Computed values

| crystal | space group | system | functional | remark | result |
|---|---|---|---|---|---|
| amorphous SiO2 with a surface OH density of 4.1 nm⁻² | - | band of the bend of OH bonded to Si (the higher in wavenumber of 2 such; one mode per cell) at the reacting site after the step O-H* + SiMe3(OMe) → O-SiMe2(OMe)* + CH4, cell covering 1.5 square nanometres | rev-vdW-DF2 | not checked against measurements; one small patch, and a learned potential made the glass; the product may have lower forms | IIR per cell (E ⊥ surface) 43 km/mol |
| cubic Y2O3 | Ia-3 | Si on Y's site next to interstitial H, charge +1, spin 1/2, on the Y site with 6 O at a mean 2.28 Å, about C1 symmetry, nucleus: O with 3 Y at 2.20 Å, 2.9 Å from the atom with the most spin | HSE06 | this charge is never the stable one | PAW-sphere p spin population of the atom 0.023 electrons |
| SiH2Cl–H bond-breaking step SiH3Cl* → SiH2Cl* + H* on Si-terminated t-WSi2(112) with 4.0 N(CH3)2 nm⁻² preadsorbed | - | 1.24 nm² of surface per periodic cell | r2SCAN+rVV10//rev-vdW-DF2 | the same calculation in rev-vdW-DF2 missed its lab check on clean surfaces' barriers | energy barrier for the surface reaction from the adsorbed initial state 0.69 eV; reverse barrier referenced to the products adsorbed separately 1.44 eV; Ea,app (from the gas-phase reactant) 0.35 eV |
| InGaZnO4 | P2/m | F–Hf complex (F(i)–Hf(In)), with an ordered cation distribution, In sublattice site surrounded by 6 O at 2.19 Å on average, net spin moment 1 μB when the charge is +1 and 0 μB when it is 0, in a metastable geometry when it is +1 | HISS | one vibration describes it poorly; such barriers missed their lab check, and real ones can be far lower | Eb,n (classical, CC diagram, q = +1 before capture) 0.08 eV; non-radiative electron-capture barrier by Marcus theory, starting from charge state +1 0.17 eV; classical activation energy for hole capture at charge 0, from the CC diagram 0.05 eV; Marcus-theory energy barrier to hole capture, initial charge 0 0.10 eV |
| amorphous In-Ga-Zn-O (In:Ga:Zn = 5:1:3) | - | In atom (bonded to 6 O at 2.04 to 2.41 Å), pristine, quenched model 5 | LAK on r2SCAN geometries | such values missed their lab check, which had only other elements; a learned potential made the glass | indium-115 quadrupolar coupling C_Q 292 MHz |
| a regular Si-O bond near the interface of SiO2 on the polar faces of 4H-SiC | - | 1.7 Å into the amorphous SiO2 from interface 1, the Si face, (0001), of 4H-SiC against SiO2, total charge 0, reaction: among the atoms of Si-O + HF, a step that breaks F-H and forms Si-F and O-H | HSE06 | one path at one site in one model; a more direct path may be much lower; not checked against measurements | transition-state energy relative to the isolated neutral site and gas-phase HF 1.67 eV |
| a single Sn adatom at a B step (with a triangular microfacet) of Pt(111) | - | - | transition-state theory on PBEsol | the same calculation in r2SCAN+rVV10 missed its lab check on barriers | jump rate per path parallel to the step at its foot, 25 °C 230000 s⁻¹; jump rate per path parallel to the step at its foot, 100 °C 5.3e+06 s⁻¹; jump rate per path parallel to the step at its foot, 250 °C 1.9e+08 s⁻¹; jump rate per path parallel to the step at its foot, 400 °C 1.4e+09 s⁻¹ |
| polar o-Hf0.5Zr0.5O2 with 12.5% of the cations replaced by Ce | - | in-plane lattice fixed to the polar phase's (111) plane at -2% biaxial strain, most stable orientation of this phase, one Hf14Zr14Ce4O64 special quasirandom structure | LDA | not checked against measurements | shortest edge length of the pseudo-cubic unit cell 5.031 Å; pseudocubic lattice parameter bpc, with apc ≤ bpc ≤ cpc 5.054 Å; long-axis lattice parameter of the pseudocubic cell 5.177 Å |